DFT results

oxygen vacancy near the GeO2/Ge(110) interface, a-GeO2 side, 2.0 Å from interface 1, site with 2 Ge nearest neighbors; HISS (remark: one site in one model; shallow levels aren't counted); stable charge across the gap of Ge 0.00 e